Calculated properties

r2SCAN+rVV10 run on free-standing (010) slab of antipolar orthorhombic (Pbca) Hf0.5Zr0.5O2 with 6 cation layers, indexed using lattice parameters 10.0, 5.2 and 5.1 Å, alternating planes of hafnium and zirconium, uptake of 2 HF per 51 Å² cell on each face (remark: not checked against measurements; sensitive to the arrangement of H) finished: mean bond length in cation layer 1 (counted from the face with the higher vacuum level) = 2.103 Å, mean bond length in cation layer 2 (counted from the face with the higher vacuum level) = 2.139 Å, mean bond length in cation layer 3 (counted from the face with the higher vacuum level) = 2.141 Å, mean bond length in cation layer 4 (counted from the face with the higher vacuum level) = 2.141 Å, mean bond length in cation layer 5 (counted from the face with the higher vacuum level) = 2.139 Å, mean bond length in cation layer 6 (counted from the face with the higher vacuum level) = 2.104 Å